Computed values

Within HSE06+D3, a 2D form of In4S2Se3Te (Pm, monoclinic) (2-layer-thick film) is found to have a mean distance to the nearest neighbour of 2.567 Å, a height between the outermost atoms of 16.72 Å and a mean spacing of the layers of 9.884 Å.

the SrBeAsH (11-20) surface (P3m1, trigonal) (7.9 Å thick film) was studied in r2SCAN meta-GGA, where its ionization potential equals 4.28 eV.

Within HISS, the (100) surface of In2Ga2BAs5 (I-4m2) (5.9 Å film) is found to have an electron affinity of 4.98 eV.

Ta4N5 (I4/m) was studied in MS1 (remark: doubtful: it includes the strain energy of another functional's geometry), where its formation energy equals -1.01 eV per atom.

A neutral S vacancy defect (v(S)) (site 5 of 8) in a sheet of HfNbSn2S8 (supercell of 36 atoms) was studied in HSE06 hybrid DFT (remark: doubtful), where its work function equals 5.42 eV.

Y2PdAg (P4/mmm, tetragonal) was studied in DFT (PBEsol), where its density of states within about 0.4 eV of the Fermi level equals 0.731 states/eV per atom.

Li18Th9As16Se2 (C2/m, monoclinic) (two dopants in close proximity) was studied in r²SCAN+D4, where its calculated widest gap near the Fermi level equals 1.371 eV and its calculated gap between filled and empty levels equals 0.000 eV.

ScZr2Al3 (Imma, orthorhombic) was studied in r2SCAN meta-GGA, where its density of states within about 0.4 eV of the Fermi level equals 0.702 states/eV per atom.

A neutral As vacancy defect (v(As)) (site 1 of 7) in Al8As7Sb (Cm, monoclinic) (supercell of 48 atoms) was studied in r2SCAN meta-GGA, where its mean outward shift of the defect site's first shell of neighbours equals -0.188 Å and its largest shift of a host atom equals 0.750 Å.

Within HSE06 hybrid DFT, La4Y2Sn3N2 (Imm2, orthorhombic) is found to have a calculated band gap of 0.00 eV.

Within TM, a neutral N interstitial (N(i)) in Ti8N4O (P-4m2, tetragonal) (26-atom supercell, referenced to the pure elements) (remark: doubtful: it includes the strain energy of another functional's geometry) is found to have a formation energy of -3.53 eV.

Within r²SCAN+SOC, Y5Zn2Bi (I4/mcm, tetragonal) is found to have a density of states within about 0.4 eV of the Fermi level of 0.802 states/eV per atom.

the RbMgBi (100) surface (P4/nmm, tetragonal) (7.4 Å thick film) was studied in revTPSS (remark: doubtful: it includes the strain energy of another functional's geometry), where its surface energy equals 0.38 J/m².

Within DFT (PBEsol), the FePdSb4 (010) surface (P2_1/c, monoclinic) (9.5 Å thick film) (remark: doubtful: the cells may differ in a second way, such as a distortion that only some of them made, so their differences needn't come from the stated change) is found to have a surface energy of 0.65 J/m².

Within DFT (PBEsol), Mg substituting for In (Mg(In)) (site 3 of 4) in In4Al3As2Sb5 (Cm, monoclinic) (1 out of 12) is found to have a substitution energy of 0.03 eV.

the PBr5 (001) surface (Pbcm, orthorhombic) (8.4 Å thick film) was studied in WC, where its electron affinity equals 3.99 eV.

the LaY5As6 (010) surface (C2/m, monoclinic) (12.3 Å thick film) was studied in optB88-vdW (remark: doubtful: it includes the strain energy of another functional's geometry), where its surface energy equals 1.55 J/m².

A neutral Al vacancy in Ca3Pd4Al4 (I-42m) (33-atom cell, from the pure elements) was studied in optB88-vdW (remark: doubtful: it includes the strain energy of another functional's geometry), where its formation energy equals 1.13 eV.

Within PET-OMat-S (machine-learned potential), the Na2PtTe2 (010) surface (Cmc2_1, orthorhombic) (11.4 Å thick film) is found to have a surface energy of 0.31 J/m².

Within HLE17, Pb substituting for Ag in K2AgCuTe2 (P-6m2) (1 in 4) (remark: doubtful: the moment doesn't fit the electron count, so bands are partly filled on this k-mesh) is found to have a net spin moment of the cell of 0.779 μB and a largest spin moment on one atom of 0.246 μB.

A neutral Ti-on-Pt antisite (Ti(Pt)) in TiPtS4 (P-3m1, trigonal) (36-atom supercell, referenced to the pure elements) was studied in PET-MAD-S 1.6+D3(BJ) (machine-learned potential), where its formation energy equals -2.42 eV.

Within HSE06 hybrid DFT, NaAlPO4F (C2/c, monoclinic) is found to have a lattice constant a of 6.441 Å, a lattice constant b of 8.230 Å and a lattice constant c of 6.914 Å.

Sb substituting for P in In4NPAs2 (Pm) (1 in 4) was studied in BLYP (remark: doubtful: it includes the strain energy of another functional's geometry), where its substitution energy equals 0.78 eV.

Within HSE06 hybrid DFT, Sr substituting for Cd (Sr(Cd)) in Cu2CdSnTe4 (I-42m, tetragonal) (1 out of 4) is found to have a calculated widest gap near the Fermi level of 0.792 eV and a calculated gap between filled and empty levels of 0.792 eV.

Within HSE06 hybrid DFT, the (110) surface of Zr4Ta2C5 (C2/m) (9.3 Å film) is found to have a density of states within about 0.2 eV of the Fermi level of 0.375 states/eV per atom.

Within HSE06 hybrid DFT, a neutral Se vacancy (site 2 of 4) in KLaSiSe4 (P21) (28-atom cell, from the pure elements) is found to have a formation energy of 2.51 eV.

A neutral Fe vacancy defect (v(Fe)) (site 2 of 3) in Fe3PdNi4 (Pmma, orthorhombic) (supercell of 32 atoms) was studied in r2SCAN meta-GGA, where its density of states within about 0.4 eV of the Fermi level equals 0.647 states/eV per atom, its spin polarisation near the Fermi level equals -57.48 %, its net spin moment of the cell equals 45.66 μB and its largest spin moment on one atom equals 3.262 μB.

Sr4Pd8InGa3 (Fmm2, orthorhombic) was studied in DFT (PBEsol), where its density of states within about 0.4 eV of the Fermi level equals 0.364 states/eV per atom and its energy of mixing from SrPd2In and SrPd2Ga in the Pmmn structure equals 2.794 meV/atom.

the Hf2ZrNi (100) surface (Pnma, orthorhombic) (8.8 Å thick film) was studied in WC, where its calculated band gap equals 0.00 eV.

Within r2SCAN meta-GGA, the CuAl5 (101) surface (P4/mmm, tetragonal) (10.9 Å thick film) is found to have a surface energy of 1.11 J/m².

Cl substituting for S (Cl(S)) in CdZn2STe2 (Imm2, orthorhombic) (1 out of 5) was studied in r2SCAN meta-GGA (remark: doubtful: the cells may differ in a second way, such as a distortion that only some of them made, so their differences needn't come from the stated change), where its mean distance from the doped site to its 4 nearest neighbours equals 2.871 Å.

Within HSE06 hybrid DFT, Ir substituting for Pt (Ir(Pt)) in LaPt2PdSi2 (C2/m, monoclinic) (1 out of 8) is found to have a substitution energy of -0.02 eV.